Computed values

HSE06 run on magnesium aluminum oxide spinel in Fd-3m finished: c33 = 284 GPa, c44 = 154 GPa, c66 = 154 GPa; vs measured: C44 154.8 GPa (spinel, single crystal, 298 K, adiabatic, synthetic crystal, ultrasonic pulse-echo-overlap)